r2SCAN+D3(BJ) run on C6H16Cu2N2O12 in P-1, No. 2, at 1.5 GPa finished: calculated band gap = 0.47 eV
revTPSS run on AgAuIn2Pd2 in P3m1, No. 156 finished: near-Fermi-level density of states (DOS, window half-width ≈ 0.2 eV) = 0.384 states/eV per atom
rSCAN run on Si2V in Fm-3m, No. 225 finished: net spin moment = 0.79 Bohr magnetons per atom
MGGAC run on GaPtTi4 in I422, No. 97 finished: near-Fermi-level density of states (DOS, window half-width ≈ 0.2 eV) = 1.200 states/eV per atom
DFT-LDA run on Ga3Y in Pm-3m, No. 221, -3% biaxial strain in the (001) plane finished: mean atomic volume = 17.3 Å^3/atom
HSE run on Al4NiTi in P2/c, No. 13 finished: calculated band gap = 0.00 eV
HISS run on CaNi2Pd2Al6 in Amm2, on the lattice of CaNi2Pd2Ga6 finished: calculated band gap = 0.00 eV
PBEsol+DMFT run on pyrite-type PdSe2, at 4 GPa finished: largest screened d-shell local moment in the paramagnetic phase = 0.087 μ_B, maximum instantaneous local moment of a d shell = 0.891 μ_B, effective mass enhancement = 1.093
r²SCAN run on CoFe3Ni4 in P4/mmm finished: ρ_calc = 8.682 g/cm³, mean nearest-neighbor separation = 2.484 Å, lattice constant a = 2.490 Å, lattice parameter c = 14.23 Å, average distance from the Fe site to its 12 nearest neighbors = 2.505 Å
r2SCAN+D3(BJ) run on Hf4S2Se10TiZr in P1, No. 1, +2% biaxial strain in the (001) plane finished: E_strain = 4.810 meV/atom, avg. in-plane stress (+ = tension) = 1.608 GPa
r²SCAN run on Ba2O6ScSn in P4/mmm, No. 123, P4/mmm order with 33% unlike pairs finished: near-Fermi-level density of states (DOS, window half-width ≈ 0.4 eV) = 0.717 states/eV per atom, ΔE relative to the Fm-3m configuration = 19.85 meV/atom
PET-MAD-S 1.6 (machine-learned potential) run on CHf3Mg in Pm-3m, No. 221 (remark: without LO-TO splitting) finished: maximum zone-center phonon frequency (no LO-TO splitting) = 533 cm-1
TPSS run on CoPt3GeSi3 in Pm, -2.4% biaxial strain in the (010) plane finished: near-Fermi-level density of states (DOS, window half-width ≈ 0.2 eV) = 0.267 states/eV per atom
r2SCAN+SOC run on ordered Rb2Zr0.5Ti0.5As2 in I222, No. 23 finished: formation energy from the elements = -0.85 eV per atom
mBEEF run on Ti3NP in I4/mcm (remark: doubtful: it includes the strain energy of another functional's geometry) finished: formation energy from the elements = -1.18 eV per atom
PET-OMAD-S (machine-learned potential) run on As3CaW in C2/m, No. 12 finished: modulus of rigidity (Hill average) = 17.38 GPa, Young's modulus (Voigt–Reuss–Hill average) = 44.61 GPa, isotropic Poisson ratio (VRH) = 0.284, longitudinal sound velocity vl (polycrystalline) = 3.072 km s⁻¹, aggregate shear-wave velocity VS = 1.688 km s⁻¹, Debye temperature from elastic wave velocities = 193.1 K
rev-vdW-DF2 run on ordered Zr0.5Ti0.5S2 in C2/m, No. 12 finished: K0 = 40 GPa
PET-OMat-S (machine-learned potential) run on Hf3Pb in Pm-3n finished: mean atomic volume = 22.5 Å^3/atom
SOGGA run on Cu2SnZr in P6_3/mmc, No. 194, -1.2% biaxial strain in the (0001) plane finished: calculated band gap = 0.00 eV
GGA-PBEsol run on Co2Ni3Pt in P3m1, No. 156, -3.6% biaxial strain in the (0001) plane finished: lattice constant a = 2.462 Å, lattice parameter c = 12.45 Å, ρ_calc = 12.42 g/cm³, mean nearest-neighbor separation = 2.444 Å, shortest center-to-vertex distance in the Pt coordination polyhedron = 2.462 Å, d_max from Pt to its first coordination shell = 2.664 Å
PBEsol+DMFT run on Al2Mo2Ti in P4/mbm, No. 127 finished: calculated band gap = 0.00 eV
GGA-PBEsol run on C2NOZr4 in P2/m, No. 10 finished: calculated band gap = 0.00 eV
GFN1-xTB (tight binding) run on CoRu7 in Fm-3m, No. 225, +0.8% biaxial strain in the (001) plane finished: mean atomic volume = 13.7 Å^3/atom
r²SCAN run on Mg2C3 in Pnnm, at 12 GPa finished: E_onset (α = 10 μm⁻¹) = 3.386 eV, optical reflectance for 589 nm light = 20.66 %, refractive index at a wavelength of 589 nm = 2.667, extinction coefficient at 589 nm = 0.000, refractive index at a wavelength of 193 nm = 1.021, extinction coefficient at 193 nm = 1.012